{"compound": "hydroxylated α-quartz SiO2(10-10) with 7.6 vicinal silanol groups per nm²", "system": "intact adsorbed AlCl3, coverage 0.76 per nm²", "method": "r²SCAN on r²SCAN+rVV10 geometries", "change in vacuum level on adsorption (after minus before) [eV]": 0.59}